Simulation summary

When CuInTe$_2$ (space group No. 8) is calculated with PBEsol+D3, the average DOS within approximately ±0.4 eV of the Fermi level is 0.169 states/eV per atom.
When InNiRhY (space group No. 44) is calculated with SG4, the average DOS within approximately ±0.4 eV of the Fermi level is 0.680 states/eV per atom.
When Mg$_3$Mn$_2$Y$_4$Zn$_3$ (space group No. 139) is calculated with PBEsol+SOC, the average DOS within approximately ±0.4 eV of the Fermi level is 0.880 states/eV per atom, the largest single-site spin moment (m$_{max}$) is 3.563 μ_B and the maximum absolute local orbital moment is 0.015 μ_B.
We ran DFT-PBEsol on AuNb$_6$Pd (space group No. 200) and found that its average DOS within approximately ±0.4 eV of the Fermi level is 1.118 states/eV per atom, its isotropic shear modulus μ (Hill approximation) is 74.43 GPa, its E$_{Hill}$ is 198.9 GPa, its maximum zone-centre phonon frequency ω$_{max}$ of the modelled cell is 239.9 1/cm, its energy of mixing ΔE$_{mix}$ (reference states: Nb$_3$Au and Nb$_3$Pd, both in space group Pm$\bar{3}$n) is 1.051 meV/atom and its VRH Poisson's ratio is 0.336.